Calculated properties

According to r2SCAN, Ag2IrO2(AsO4) [P-1] has a ρ_calc of 7.25 g cm⁻³ and an atomization energy per atom of 4.03 eV/atom. According to r2SCAN, Fe2NiPt [P4/mmm] has a ρ_calc of 12.04 g cm⁻³, an energy above the convex hull of competing phases of -14 meV/atom, an atomization energy per atom of 5.16 eV/atom and an electronic DOS g(E_F) of 0.63 per eV per atom.